First-principles data

crystal	symmetry	functional	result
GaBiSe2Te	#156	mBEEF	electronic DOS in a window of about ±0.2 eV centered on the Fermi energy 0.048 states/eV per atom
Ni2Ti3Cu3Al2	#6	EAM (force field)	Voigt–Reuss–Hill shear modulus 33.70 GPa; isotropic Young's modulus in the Voigt–Reuss–Hill (VRH) scheme 89.60 GPa; Poisson's ratio (Hill) 0.330; polycrystalline longitudinal sound velocity 4.762 km/s; transverse sound velocity vt of the polycrystalline aggregate 2.401 km/s; Debye temperature from elastic constants 329.7 K